monoclinic MoNiB2(010) surface (P21/m), 9.1 Å film; hybrid DFT (HSE06); E_vac − EF 5.0 eV
LaPdBi2, (101)-oriented film, about 8 Å thick (on the ordered crystal's own axes), with Pb for the outermost Bi; hybrid DFT (HSE06); E_vac − EF 4.2 eV
trigonal Ru3CuAl2(10-10) surface (P-3m1), 7.3 Å film; HSE12s; E_vac − EF 4.9 eV
orthorhombic Ir5Rh4(001) surface (Immm), 22.8 Å film; r²SCAN+D3(BJ)-ATM+SOC; E_vac − EF 5.5 eV
Au2SnBi, (001) film, about 8 Å thick ({10-10} on the underlying hexagonal axes); TASK; E_vac − EF 4.1 eV
tetragonal Hf2Au3(110) surface (P4/nmm), 9.9 Å film; DFT (r2SCAN); E_vac − EF 4.5 eV
trigonal CrMoCN(11-20) surface (P-3m1), 6.9 Å film; DFT (r2SCAN) (remark: doubtful); E_vac − EF 4.2 eV
tetragonal Ni3Fe(110) surface (P4/mmm), 7.0 Å film; DFT-PBEsol; E_vac − EF 4.8 eV
trigonal PdAuSnBi(11-20) surface (P3m1), 8.6 Å film; SCAN+rVV10; E_vac − EF 4.6 eV
cubic Ti2CrIr(110) surface (Fm-3m), 4.3 Å film; DFT-PBEsol; E_vac − EF 4.4 eV
Nb3WMo2, (010)-oriented film, about 8 Å thick ({100} on the underlying tetragonal axes), with Ta for the outermost Mo; DFT-PBEsol; E_vac − EF 3.9 eV
tetragonal Ag9Cu(110) surface (P4/m), 13.5 Å film; DFT-PBEsol; E_vac − EF 4.2 eV
tetragonal LaPdGeP(100) surface (P4/nmm), 12.5 Å film; v2-sregTM; E_vac − EF 3.8 eV
cubic Y2PdGa(110) surface (Fm-3m), 12.4 Å film; DFT-PBEsol; E_vac − EF 3.5 eV
La3Ir, (100)-oriented film, about 11 Å thick; vdW-DF-C09; E_vac − EF 2.3 eV
tetragonal Ta4W5(101) surface (I4/mmm), 9.1 Å film; r²SCAN+SOC; E_vac − EF 4.0 eV